Within LAK on r²SCAN geometries, GaAlAs2:Mg (P-4m2, 12.5% of Al sites, [Mg] = 1.4×10²¹ cm⁻³) (ordered alloy, neutral dopants in a periodic supercell, undoped r2SCAN lattice parameters, without SOC) (remark: not checked against measurements) is found to have a free holes per dopant of 1.
Within TASK on r²SCAN geometries, GaAlAs2:Mg (P-4m2, [Mg] = 3.4×10²⁰ cm⁻³, 3.12% of Ga sites) (ordered alloy, neutral dopants in a periodic supercell, undoped r2SCAN lattice parameters, without SOC) (remark: not checked against measurements) is found to have a free holes per dopant of 1.
germanium (space group Fd-3m) substitutionally doped with vanadium to 3.4×10²⁰ atoms/cm³ (0.781 atomic percent) (neutral dopants arranged periodically, fixed undoped r2SCAN cell, without spin-orbit interaction, Ec evaluated at L) was studied in TASK on r²SCAN geometries (remark: not checked against measurements), where its free holes per dopant equals 1.
bulk InP (F-43m) in which Ca substitutes for 6.25% of the In (N_Ca = 1.2×10²¹ cm⁻³) (ordered neutral dopants, r2SCAN+rVV10 lattice parameters of the pristine host, spin-orbit coupling neglected) was studied in HSE06 on r²SCAN geometries (remark: not checked against measurements), where its free holes per dopant equals 1 and its computed undoped band-gap energy Eg0 equals 1.389 eV.
Within r2SCAN meta-GGA, InAlP2:Be (P-4m2, [Be] = 6.8×10²⁰ cm⁻³, 6.25% of In sites) (ordered alloy, neutral dopants in a periodic supercell, undoped r2SCAN lattice parameters, without SOC) (remark: not checked against measurements) is found to have a free holes per dopant of 1.
bulk GaSb (F-43m) in which Zn substitutes for 6.25% of the Ga (N_Zn = 1.1×10²¹ cm⁻³) (ordered neutral dopants, r2SCAN+rVV10 lattice parameters of the pristine host, spin-orbit coupling neglected) was studied in TASK on r²SCAN geometries (remark: not checked against measurements), where its free holes per dopant equals 1.
vanadium-doped 2H-MoS2 (P63/mmc) at a doping level of 5.8×10²⁰ atoms/cm³ (3.12% Mo-site substitution) (ordered uncharged dopants in a bulk layered crystal, r2SCAN+rVV10-optimized lattice of the undoped material, spin-orbit effects ignored) was studied in TASK on r²SCAN+rVV10 geometries (remark: not checked against measurements), where its free holes per dopant equals 1.
Si3Ge:Zn (P-4m2, [Zn] = 7.5×10²⁰ cm⁻³, 2.08% of Si sites) (chemically ordered alloy, neutral supercell dopants, site coordinated by 2 Si + 2 Ge, host r2SCAN lattice constants, mm2 site symmetry, SOC neglected) was studied in TASK on r²SCAN geometries (remark: not checked against measurements; another form is close in energy, and other methods may prefer it; one dopant per cell can't show mixed charge states), where its free holes per dopant equals 2.
bulk BAs (F-43m) in which Si substitutes for 6.25% of the As (N_Si = 2.3×10²¹ cm⁻³) (periodic charge-neutral doping, pristine r2SCAN lattice constants, SOC not included) was studied in r2SCAN meta-GGA (remark: not checked against measurements), where its free holes per dopant equals 1.
Within TASK on r²SCAN geometries, C-doped AlP (F-43m, 7.6×10²⁰ cm⁻³, 3.12% of P sites substituted) (periodic charge-neutral doping, pristine r2SCAN lattice constants, SOC not included) (remark: not checked against measurements) is found to have a free holes per dopant of 1.
Ge-doped InAlP2 (P4̅m2), 6.25% Ge_P, 1.4×10²¹ cm⁻³ (ordered alloy, neutral dopants in a periodic supercell, undoped r2SCAN lattice parameters, without SOC) was studied in r2SCAN meta-GGA (remark: not checked against measurements; one dopant per cell can't show mixed charge states), where its free holes per dopant equals 1.
Within HSE06 on r²SCAN geometries, Zn-doped InSb (F-43m, 9.0×10²⁰ cm⁻³, 6.25% of In sites substituted) (ordered neutral dopants, r2SCAN+rVV10 lattice parameters of the pristine host, spin-orbit coupling neglected) (remark: not checked against measurements) is found to have a free holes per dopant of 1 and a computed undoped band-gap energy Eg0 of 0.320 eV.
Within LAK on r²SCAN+rVV10 geometries, HfS2 (P-3m1) with N on 2.08% of the S sites (6.2×10²⁰ cm⁻³) (bulk layered crystal, periodic array of neutral dopants, at the undoped r2SCAN+rVV10 lattice, no spin-orbit coupling) (remark: not checked against measurements) is found to have a free holes per dopant of 1.
AlAs (F-43m) with Mg on 1.56% of the Al sites (3.4×10²⁰ cm⁻³) (periodic array of neutral dopants, at the undoped r2SCAN lattice, no spin-orbit coupling) was studied in TASK on r²SCAN geometries (remark: not checked against measurements), where its free holes per dopant equals 1.